DFT results

With TASK, we obtain for O vacancy close to the GaN(0001)/Al2SiO5 interface (3.0 Å deep in amorphous Al2SiO5, from the Ga-face GaN(0001) interface (no. 1), at a site with bonds to 1 Al and 1 Si) (remark: one site in one model; includes a wider rearrangement of the stack; not converged with the cell's size; a lower structure may be missing; the same calculation in HSE06 missed its lab check) an effective electron correlation energy, U_eff, of the defect in charge state +1 of -1.28 eV.
With r2SCAN meta-GGA, we obtain for Al2Pt (space group Fm-3m) (fluorite-type, (001)[110] shear at a fixed pressure of 8 GPa, other stresses relaxed, stresses and strains counted from the 8 GPa hydrostatic state) an enthalpy per atom relative to the unsheared state at a shear strain of 1.4% of 0.5 meV atom⁻¹, an enthalpy per atom relative to the unsheared state at a shear strain of 3.5% of 3.1 meV atom⁻¹ and an enthalpy per atom relative to the unsheared state at a shear strain of 7% of 12.2 meV atom⁻¹.
Calculations on NiCp(NO) adsorbed on Si-terminated NiSi2(111) precovered with 5.2 I per nm² (1.15 nm² surface supercell) with rev-vdW-DF2 (remark: this method missed its lab check on clean surfaces; an adsorbed state may be short-lived; it binds differently on the clean surface) yield an E_ads − E_ads(clean surface), positive if weaker of 0.81 eV.
With r2SCAN+rVV10, we obtain for the reaction Sr-O + NH3 → Sr-NH2 + H-O of one molecule with one Sr-O bond in amorphous SrTiO3 network (saddle-point configuration, typical Sr–O bond 2.5 Å, attacked Sr with 8 O, leaving O bonded to 1 Ti and 3 Sr, angles to the bond 94°, 106° and 114°) (remark: a learned potential made the glass; other bonds change too) a Bader charge on Sr at the site of attack of 1.61 e, a partial charge (Bader) on the leaving O of -1.31 e, an atoms-in-molecules (AIM) net charge of the molecule's nitrogen of -1.44 e and a Bader charge q(H) of the transferred atom of 0.60 e.